Computed values

compound	system	functional	remark	result
gaseous AsS	name: arsenic monosulfide	ωB97M-V//ωB97X-D3(BJ)	not checked against measurements	vertical IE 7.94 eV; adiabatic IE 7.85 eV; VEA 1.44 eV; adiabatic electron affinity 1.61 eV; anion VDE 1.74 eV
amorphous In-Ga-Zn-O (In:Ga:Zn = 2:1:1)	Ga atom (bonded to 4 O; 2.87 Å from the defect) at an O vacancy holding two H (charge +2; as one H on metal and a hydroxyl; the missing O was bonded to 3 In; nearest metals In at 1.9 Å, In at 2.1 Å, In at 2.3 Å, In at 3.1 Å and Ga at 3.3 Å)	r²SCAN	not checked against measurements; a learned potential made the glass; without the cell's charged background, about 0.2 eV higher per unit of positive charge; with the core hole its sign may differ	Ga 1s BE shift (initial state only) vs. mean Ga BE of the defect-free film 0.04 eV; ΔE_B(Ga 1s, initial state) with respect to the same site in the defect-free cell 0.16 eV
Hf₀.₅Zr₀.₅O₂, tetragonal, S.G. P42/nmc, cation sites 3.12% Ga and 3.12% Ta	no applied stress, one SQS realization with cell contents Hf₁₅Zr₁₅GaTaO₆₄	r²SCAN+rVV10	-	volumetric mass density 8.304 g/cm^3; effective phonon frequency of the polar modes 181 cm-1
SiHCl₃(ads) on Si-terminated t-MoSi₂(112) (O precoverage = 12.1 nm⁻²)	slab area 1.24 × 10⁻¹⁴ cm² per cell	optB88-vdW//rev-vdW-DF2	the same calculation in rev-vdW-DF2 missed its lab check on clean surfaces; the surface itself rearranges; the layer has a lower arrangement that the search missed; may include a further rebuilding of the surface	adsorption energy E_ads (negative = bound) -0.66 eV
amorphous In-Ga-Zn-O (In:Ga:Zn = 10:1:1)	O atom (bonded to 3 In and 1 Ga at 1.92 to 2.43 Å), defect-free, melt-quenched sample 2	HSE06 on r²SCAN geometries	such values missed their lab check; a learned potential made the glass	¹⁷O C_Q 2.40 MHz
bare Co(0001) substrate	ordered monolayer of the sulfonic acid C12H26O3S (R-SO3H → RSO3* + ½ H2, R = dodecyl), areal density 4.76 nm⁻², 1-molecule supercell	rev-vdW-DF2	this kind of calculation missed its lab check; such tilts were far too large	off-normal tilt of the molecular chains 36 degrees
gaseous ZrF	name: zirconium monofluoride	ωB97X-D3(BJ)	a ground state's spin is unsure	ZPE correction 0.043 eV; harmonic frequency 696 cm-1
SiCl₃I_ad → SiCl₂I_ad + Cl_ad on RhSi(011) (MnP-type, Si-terminated, axes b < a < c)	-	r²SCAN+rVV10//rev-vdW-DF2	the same calculation in rev-vdW-DF2 missed its lab check; further bonds break past the saddle	barrier height from the adsorbed reactant to the transition state 0.47 eV; transition-state energy relative to the gas-phase reactant -0.25 eV